Simulation summary

With rev-vdW-DF2, we obtain for MgSbTe2I (R-3m) a net spin moment of 0.00 Bohr magnetons per atom.
With r2SCAN, we obtain for hexagonal Zr16PbC8Te7 (P-6m2) a net spin moment of 0.00 Bohr magnetons per atom.
Calculations on ZnBeTe2 (Pna21) with HSE06 yield a net spin moment of 0.00 Bohr magnetons per atom.
Calculations on rhombohedral HfTi2Tl2C2 (R-3m) with r2SCAN yield a net spin moment of 0.00 Bohr magnetons per atom.
Calculations on Sr3SnSe4 (Cmmm) with r²SCAN+rVV10 yield a net spin moment of 0.00 Bohr magnetons per atom.
With r²SCAN+rVV10, we obtain for tetragonal Ra3Pb2O3 (P4/nmm) a net spin moment of 0.00 Bohr magnetons per atom.
Calculations on tetragonal ordered Y2Mg0.25Cd0.75Se4 (P-4m2) with r²SCAN+rVV10 yield a net spin moment of 0.00 Bohr magnetons per atom.
Calculations on CsSc12Ga6Te12 (P-62m) with r²SCAN+rVV10 yield a net spin moment of 0.00 Bohr magnetons per atom.
Calculations on orthorhombic Ti3GaO (Cmcm) with r2SCAN yield a net spin moment of 0.00 Bohr magnetons per atom.
Calculations on cubic rubidium orthovanadate (P2_13) with r2SCAN yield a net spin moment of 0.00 Bohr magnetons per atom.
Calculations on rhombohedral Y26Ni5Co9Si13I25 (R3) with r2SCAN (remark: the magnetic order is undecided) yield a net spin moment of 0.07 Bohr magnetons per atom.
Calculations on triclinic Na2PdPtCuAg (P-1) with PBEsol yield a net spin moment of 0.00 Bohr magnetons per atom.